Calculated properties

At the LAK on r2SCAN geometries level, an In atom (bonded to 6 O; 2.83 Å from the defect) at interstitial H (charge -1; as a hydroxyl; nearest metals In at 2.4 Å, In at 2.5 Å, Zn at 2.6 Å, In at 2.7 Å and In at 2.8 Å) in a-In-Zn-O (cation ratio In:Zn = 2:1) (remark: such values missed their lab check, which had only other elements; a learned potential made the glass; it may ionize in a larger cell; metals trap two of the electrons, and in HSE06 such forms are almost never as stable as charge +1; includes a lasting rearrangement of the glass) shows a ¹¹⁵In NMR quadrupolar coupling parameter C_Q of 159 MHz.
According to HSE06 on r2SCAN geometries, an O atom (bonded to 3 Ga; 3.62 Å from the defect) at an O vacancy holding one H (charge -1; as H on metal; the missing O was bonded to 1 In and 2 Ga; nearest metals Ga at 1.7 Å, In at 1.9 Å, Ga at 2.1 Å, Ga at 3.1 Å and Ga at 3.6 Å) in a-In-Ga-O (cation ratio In:Ga = 1:5) (remark: such values missed their lab check; a learned potential made the glass; metals trap two of the electrons, and in HSE06 such forms are almost never as stable as charge +1; the sign means little, as η is near 1) has a ¹⁷O quadrupole coupling constant (C_Q) of -5.51 MHz.
According to DD-r2SCAN, the C vacancy adjacent to a P substitutional on Si (V$_\text{C}$–P$_\text{Si}$) in 4H-SiC in P6$_3$mc (on the hexagonal site of Si and the quasi-cubic site of C, net spin 0 μB at charge +3 and 1 μB at charge +2, in a metastable form at charge +2) (remark: the pair isn't bound at some charges; such values missed their lab check) has a classical (Franck-Condon) emission energy for radiative electron capture at charge +3 of 2.24 eV, an optical ionization energy (vertical) for electron detrapping from charge +2 of 3.28 eV, a vertical PL energy, valence band hole captured by the defect at q = +2 of 0.22 eV and a vertical excitation energy from the VBM to the defect level, initial charge state +3 of 1.26 eV.
At the r2SCAN with semicore states level, a Ga atom (bonded to 4 O at 1.81 to 1.94 Å) in amorphous mixed oxide of indium, gallium and zinc in the atomic proportions 1:4:1 (defect-free, quenched sample 5) (remark: such values missed their lab check; a learned potential made the glass) shows a gallium-71 quadrupolar coupling C_Q of 19.0 MHz.
According to HSE06, an interstitial Na atom adjacent to a Zr substitutional on Si (Na$_\text{i}$–Zr$_\text{Si}$) in α-quartz SiO$_2$ in P3$_2$21 (charge 0, spin 1/2, about C1 symmetry, nucleus: O with 1 Si at 1.58 Å and 1 Zr at 1.98 Å, 1.98 Å from the atom with the most spin) (remark: this charge is never the stable one) has a ¹⁷O isotropic hyperfine coupling constant of 4.08 MHz, an anisotropic ¹⁷O hyperfine coupling constant b (A∥ = a + 2b) of -2.82 MHz, a ¹⁷O quadrupolar coupling constant C$_Q$ of -2.70 MHz, a η$_Q$ of 0.02, a spin-up minus spin-down electron count in the atom's Voronoi cell of 0.037 electrons and an atomic p spin population ρ$_p$ (PAW sphere) of 0.006 electrons.
At the LAK on r2SCAN geometries level, an O atom (neighbours In at 2.06 Å (which has 5 O), In at 2.07 Å (5 O), In at 2.14 Å (5 O); 1.8 Å from the defect) at an O vacancy with one H 3.2 Å away (charge 0; as H on metal; the missing O was bonded to 4 In; the metals nearest to the vacant site are In at 1.9 Å, In at 2.0 Å, In at 2.4 Å, In at 3.8 Å and In at 3.8 Å) in a-In-Ga-O (cation ratio In:Ga = 3:1) (remark: not checked against measurements; a learned potential made the glass; it may ionize in a larger cell; this form is never the stable one in HSE06) shows a ¹⁷O Fermi contact term of -52.4 MHz, a smallest-magnitude ¹⁷O A-tensor principal component of -45.8 MHz, an oxygen-17 principal hyperfine parameter A of intermediate magnitude of -46.3 MHz and a principal ¹⁷O hyperfine coupling constant of largest magnitude of -65.0 MHz.
According to r2SCAN, a vanadium substitutional on Ni in Ni$_3$Si in Pm-3m (rich limits set by the pure elements or spontaneous vacancies, ignoring other compounds) (remark: not checked against measurements) has a heat of solution of bulk vanadium at the Ni-rich limit of 0.46 eV and a heat of solution of bulk vanadium at the Si-rich limit of -0.12 eV.
At the HSE06 ΔSCF on r2SCAN geometries level, an O atom (of a hydroxyl; neighbours In at 2.18 Å (which has 5 O), In at 2.30 Å (6 O), In at 2.31 Å (5 O); H at 0.973 Å; 0.97 Å from the defect) at an O vacancy holding two H (charge +2; as one H on metal and a hydroxyl; the missing O was bonded to 1 In, 2 Ga and 1 Zn; nearest metals Ga at 1.7 Å, Zn at 2.0 Å, In at 2.2 Å, Ga at 2.9 Å and In at 3.8 Å) in amorphous mixed oxide of indium, gallium and zinc in the atomic proportions 2:1:1 (remark: a learned potential made the glass; without the cell's charged background, about 0.2 eV higher per unit of positive charge) shows a ΔBE(O 1s) relative to the O mean in the defect-free film of 1.61 eV.
According to binary-encounter-Bethe (BEB) theory on Hartree-Fock orbitals with an ωB97M-V threshold, gaseous Cr(CO)4(NCMe) (name: (acetonitrile)tetracarbonylchromium) (remark: not checked against measurements; its ionization threshold is unsure) has a maximum total electron-impact ionization cross section of 20.8 Å² and an electron kinetic energy at the ionisation cross-section peak (E$_{peak}$) of 92 eV.
According to r2SCAN+rVV10, the reaction As-Se + NH3 → As-NH2 + H-Se of one molecule with one As-Se bond in amorphous As$_2$Se$_3$ network (at one 2.5 Å bond picked as typical, with the attacked As bonded to 3 Se, and the leaving Se to 2 As at an angle of 88° to the bond) (remark: this method missed its lab check on reaction energies; a learned potential made the glass; the attacked bond doesn't fully break) has a net reaction energy E$_{rxn}$ (reference: molecule in vacuum and empty glass matrix, negative values favorable) of 1.02 eV.
At the rev-vdW-DF2 level, an ordered monolayer of the amine C12H27N (R-NH2 → RNH2*, R = dodecyl) on clean MgO(100) (3.79 molecules per nm², 1 per cell) shows a number of gauche defects in the chains of 0 per cell, an average number of molecule–surface bonds of 1 per molecule and an adsorbate–surface N–Mg bond length of 2.29 Å.
According to r2SCAN+rVV10, β-Si$_3$N$_4$(0001) (F: 6.0 nm⁻², NH: 6.0 nm⁻²) plus 1.3 adsorbed HF per nm² (1.50 nm² cell) (remark: a rebuilt layer, which a real surface needn't reach) has a lowest unoccupied eigenvalue of the upper half of the slab, aligned to the vacuum level of -0.74 eV.
At the DD-PBE0 on HSE06 geometries level, a Co substitutional on Si (Co$_\text{Si}$) in zinc-blende Si$_{0.5}$Ge$_{0.5}$ in F-43m (an ordered alloy, charge 0, spin 1/2, about C3v symmetry, nucleus: Ge with 3 Si at 2.39 to 2.41 Å and 1 Co at 2.40 Å, 2.4 Å from the atom with the most spin, mean of 3 alike) (remark: may be spin-contaminated; the isotropic part lacks core polarization) shows an isotropic ⁷³Ge hyperfine constant of 11.7 MHz and a ⁷³Ge anisotropic hf coupling A$_{aniso}$ (A∥ = A$_{iso}$ + 2A_aniso) of 4.82 MHz.
According to DD-r2SCAN, a Ta substitutional on In (Ta$_\text{In}$) in InP (in its lowest form at each charge) has a charge-state transition level (2+/+) referenced to the VBM of 0.56 eV, a pressure derivative of the (+2/+1) level position above the valence-band maximum of -22 meV/GPa and a d[E$_C$ − ε(+2/+1)]/dP of 110 meV/GPa.
According to HSE06, a Li substitutional on Al (Li$_\text{Al}$) in AlN (charge +1, spin 3/2, about C3v symmetry, nucleus: Al with 4 N at 1.87 to 1.91 Å, 3.14 Å from the atom with the most spin, mean of 3 alike) (remark: the isotropic part lacks core polarization) has a smallest-magnitude principal value of the ²⁷Al hyperfine tensor of -1.58 MHz, an intermediate-magnitude principal component of A(²⁷Al) of -2.42 MHz and a largest-magnitude principal value of the ²⁷Al hyperfine tensor of -2.76 MHz.
At the RPBE//rev-vdW-DF2 level, the reaction Ni(CH2CHCH2)(Cp)* → Ni(cyclo[CCHCHCHCH])(CH2CHCH2)* + H* on Ni-terminated δ-Ni2Si(100) (axes b < a < c) precovered with 2.9 N(CH3)2 per nm² (1.05 nm² cell) (remark: the layer rearranges into a higher form than its reference, and a lower one may exist) shows a transition-state energy referenced to the vapor-phase reactant of 1.94 eV.
At the LDA level, wurtzite GaN with Mg on 12.5% of the cation sites and W on 4.17% of the cation sites (stress-free, one quasi-random Ga40Mg6W2N48 cell) (remark: not checked against measurements) shows an ε$_⊥$(0) relative to c at fixed strain of 10.65 and a low-frequency dielectric constant for E ∥ c, clamped cell of 12.41.
At the HSE06 level, W_Hf point defect close to the interface of amorphous HfO$_2$ on amorphous SiO$_2$ (0.3 Å into the amorphous HfO2 from interface 2, at a site bonded to 7 O, Fermi level at the VBM of amorphous HfO2, against bcc W and hcp Hf) (remark: one site in one model; not converged with the cell's size; a hybrid's energy for a metal is a doubtful reference; not checked against measurements) shows a ΔE$_f$, charge state +2 of 0.43 eV and a ΔE$_f$, charge state +1 of 2.99 eV.
According to HSE06, nitrogen vacancy (V_N) in the vicinity of the Al$_2$O$_3$/Al$_{0.25}$Ga$_{0.75}$N(0001) interface (3.5 Å into the Al0.25Ga0.75N from interface 2, the N face, (000-1), of Al0.25Ga0.75N against Al2O3, at a site bonded to 4 Ga) (remark: one site in one model; this method missed its lab check) has an ε(+1/-1) − E$_{VBM}$, Al$_{0.25}$Ga$_{0.75}$N of 3.34 eV, an E$_{CBM}$(Al$_{0.25}$Ga$_{0.75}$N) − ε(+1/-1) of 0.38 eV, a thermodynamic transition level ε(+1/-1) relative to the valence band maximum of amorphous Al$_2$O$_3$ of 4.38 eV and a CTL (+1/-1) depth below the a-Al$_2$O$_3$ CBM of 1.06 eV.
At the r2SCAN on r2SCAN+rVV10 geometries level, a surface Ga atom (bonded to 3 As, and to N of the adsorbate; 0.3 Å below the adsorbate-free surface's top heavy atom; one of 2 alike) beside intact adsorbed Hf(NMe2)4 on pristine GaAs(110) (coverage 0.74 per nm²) shows a Q$_{Bader}$ of Ga (ground state) of 0.84 e and a final-state partial charge on Ga from Bader analysis, including the charge of the core hole of 0.81 e.
According to HSE06 ΔSCF on r2SCAN+rVV10 geometries, a surface Hf atom (bonded to 3 O and 3 F, and to O of the adsorbate; 2.7 Å below the adsorbate-free surface's top heavy atom) beside intact adsorbed EtOH on amorphous HfO2 with 6.7 F per nm² (coverage 0.84 per nm²) (remark: its lab check passed, but had no case like this; one small patch, and a learned potential made the glass; the surface is metastable, as it has a lower form; its calibration, in a metal, may not carry over; a bond of the surface opens; less sure for a transition metal in a compound) has an E$_B$(Hf 4f7/2) (adsorbate-free surface E$_{vac}$ = 0, calibrated to one experimental line) of 22.60 eV.
According to r2SCAN with semicore states, an O atom (bonded to 1 In and 2 Zn at 1.97 to 2.11 Å) in a-In-Zn-O (cation ratio In:Zn = 1:1) (defect-free, quenched sample 7) (remark: such values missed their lab check; a learned potential made the glass; the sign means little, as η is near 1) has a ¹⁷O quadrupole coupling constant (C_Q) of -3.51 MHz.
According to LAK ΔSCF on r2SCAN geometries, a Ga atom (with a share of the trapped electrons; neighbours O at 1.89, 1.93 and 1.96 Å; nearest metal Ga at 2.63 Å; 1.49 Å from the defect) at an O vacancy (charge 0; the missing O was bonded to 3 Ga; nearest metals Ga at 1.5 Å, Ga at 1.5 Å, Ga at 2.4 Å, Ga at 3.0 Å and Ga at 3.0 Å) in a-In-Ga-O (cation ratio In:Ga = 1:2) (remark: not checked against measurements; a learned potential made the glass) has a ΔBE(Ga 2p) relative to the Ga mean in the defect-free film of 0.17 eV.
According to RPBE on r2SCAN geometries, an Ag substitutional on Al (Ag$_\text{Al}$) in Ta$_2$AlC in P6$_3$/mmc (remark: not checked against measurements) has a solution energy of Ag relative to bulk Ag and bulk Al of 1.11 eV.